HSE06+D3 predicts that a sheet of GeI₂La₂ (R3̄m, No. 166) (2 layers thick) has a cleavage energy of 0.15 J/m². HSE06+D3 predicts that a sheet of CuC₃NH₄I (P1̄, No. 2) (1 monolayer) has a cleavage energy of 0.19 J/m².